First-principles data

formula  symmetry  system  method  result
Ag2Ba2BiP  P-6m2  biaxially strained by -0.75% in the (11-20) plane  PBEsol  energy relative to the unstrained cell 0.780 meV/atom; mean in-plane stress, positive in tension -0.594 GPa
Ag6InSi  P4/mmm  biaxially strained by +0.5% in the (001) plane  PET-OMat-S (machine-learned potential)  energy relative to the unstrained cell 0.184 meV/atom; mean in-plane stress, positive in tension 0.269 GPa
ordered AlP0.4As0.6  R3m  (0001)-plane biaxial strain: +1%, cell clamped out of plane  PET-OMat-S (machine-learned potential)  energy relative to the unstrained cell 2.415 meV/atom; mean in-plane stress, positive in tension 1.714 GPa
ordered Mg0.5Zn0.5O  R-3m  biaxially strained by +1.2% in the (0001) plane  optB88-vdW  energy relative to the unstrained cell 3.331 meV/atom; mean in-plane stress, positive in tension 4.241 GPa
Bi3N8V3  Pm  uniaxial strain ∥ [100]: -2.4%  SevenNet-0 (machine-learned potential)  energy relative to the unstrained cell 0.886 meV/atom; uniaxial stress, positive in tension -0.718 GPa
Cu2InAlO4  P-3m1  +2.4% uniaxial strain along [1-100]  r2SCAN  energy relative to the unstrained cell 3.214 meV/atom; uniaxial stress, positive in tension 3.574 GPa
ordered Na0.5Li0.5CuSe  Immm  biaxially strained by -1% in the (001) plane  PBEsol  energy relative to the unstrained cell 0.498 meV/atom; mean in-plane stress, positive in tension -0.322 GPa
ordered In0.75Ga0.25N  Pm  +3% [010] uniaxial strain, lateral dimensions fixed  MACE-MPA-0 (machine-learned potential)  energy relative to the unstrained cell 7.968 meV/atom; uniaxial stress, positive in tension 5.557 GPa
ordered Mg0.5Zn0.5S  Cm  biaxially strained by +1.2% in the (001) plane  PBEsol  energy relative to the unstrained cell 1.813 meV/atom; mean in-plane stress, positive in tension 1.402 GPa
ZnSnN2  R3m  +2.25% biaxial strain in the (11-20) plane  SevenNet-0 (machine-learned potential)  energy relative to the unstrained cell 10.56 meV/atom; mean in-plane stress, positive in tension 5.188 GPa
ordered ScIn0.5Ga0.5O3  R3  biaxially strained by +2% in the (11-20) plane  MACE-MPA-0 (machine-learned potential)  energy relative to the unstrained cell 7.249 meV/atom; mean in-plane stress, positive in tension 4.778 GPa
calomel (mercurous chloride)  -  biaxially strained by -2% in the (100) plane  LDA  energy relative to the unstrained cell 2.269 meV/atom; mean in-plane stress, positive in tension -0.729 GPa
BaFe2PbO6  P4/mmm  -2.4% biaxial strain in the (001) plane, other dimensions held  MACE-MPA-0 (machine-learned potential)  energy relative to the unstrained cell 16.23 meV/atom; mean in-plane stress, positive in tension -9.074 GPa
layered hexagonal aluminum nitride  P63/mmc  uniaxial strain ∥ [0001]: -1.2%  MACE-MPA-0+D3(BJ) (machine-learned potential)  energy relative to the unstrained cell 1.031 meV/atom; uniaxial stress, positive in tension -2.886 GPa
K2PbSnO3  C2  +2% biaxial strain in the (001) plane, other dimensions held  SevenNet-l3i5 (machine-learned potential)  energy relative to the unstrained cell 2.245 meV/atom; mean in-plane stress, positive in tension 0.757 GPa
InLuPd  P-62m  biaxially strained by +2% in the (0001) plane  PET-MAD-S 1.6 (machine-learned potential)  energy relative to the unstrained cell 3.807 meV/atom; mean in-plane stress, positive in tension 1.594 GPa